Computed values

At the PET-OMat-S (machine-learned potential) level, the point defect Zr<sub>Ti</sub> (13-fold site) in tetragonal Ti<sub>4</sub>MnCu (P4/mmm, No. 123) (substitution level 1/16) shows a substitution energy E<sub>sub</sub> of 0.51 eV.